First-principles data

Calculations on Th3Pt3Sb4 (I-43d, #220) with HSE06 hybrid DFT yield a calculated bandgap energy of 1.35 eV.
With a search for hops corrected in HSE06 (with a learned potential, which alone relaxed some or all structures), we obtain for ZnAl2GeN4 (I-4, #82) (ion: Cu, by: interstitial, directions: 1) a copper interstitial migration energy along the most favorable pathway (HSE06) of 1.35 eV.
Calculations on SrCaCuO2I2 (P4nc, #104) with r2SCAN+U+rVV10 yield a volume of 23.3 Å³/atom.
With r2SCAN+rVV10, we obtain for Cs3Sc8S12 (P2/m, #10) a G of 31 GPa and an elastic modulus of 77 GPa.
Calculations on K15N16O16ClF32 (P1, #1) with r2SCANh yield a calculated bandgap energy of 3.53 eV.
With r2SCAN+rVV10, we obtain for a (001) slab of LiMgCd2InS5 (Pm, #6) a semilocal ionization energy of 6.77 eV and an electron affinity at the semilocal level of 4.98 eV.
With the study of doping limits (r2SCAN, against HSE06's band edges), we obtain for MgGa2Se4 (I-4, #82) a p-type doping limit relative to the valence band maximum of 0.93 eV and an n-type Fermi-level pinning position below the conduction band edge of 0.54 eV.
With r2SCAN+rVV10, we obtain for Nb4Sb3Se4S4 (P-1) (remark: the magnetic order is undecided) a magnetization M of 0.19 μB/atom.
Calculations on a (100) slab of La3AcSi4O13 (P-1, #2) with r2SCAN meta-GGA yield a surface formation energy of 0.74 J/m².
With r2SCAN+rVV10, we obtain for InGa3O6 (Cm, #8) an enthalpy of formation of -1.99 eV atom⁻¹.
Calculations on Pd3As (Pnma, #62) with HSE06 hybrid DFT yield an enthalpy of formation of -0.50 eV atom⁻¹.
Calculations on a (0001) slab of MnTa3O6 (P6322, #182) with r2SCAN meta-GGA yield a work function φ of 3.66 eV.
With r2SCAN+rVV10, we obtain for K2BeC6H3 (P-3c1, #165) a mass density of 1.77 g/cm3, a decomposition energy (negative if stable) of 158 meV per atom, a cohesion energy of 4.96 eV atom⁻¹ and a density of states at the Fermi level of 0.22 per eV per atom.
With HSE06 hybrid DFT, we obtain for AsP3 (Pm, #6) a calculated minimum direct band gap of 0.37 eV and a calculated energy gap including spin-orbit interaction of 0.15 eV.
Calculations on CdZnO2 (Pna21, #33) with HSE06 hybrid DFT yield a calculated minimum direct band gap of 1.62 eV, a calculated energy gap including spin-orbit interaction of 1.61 eV, a mass density of 6.25 g/cm3 and a decomposition energy (negative if stable) of 13 meV per atom.
With r2SCAN meta-GGA, we obtain for SrLaAlTiO6 (F-43m) a magnetization M of 0.00 μB/atom.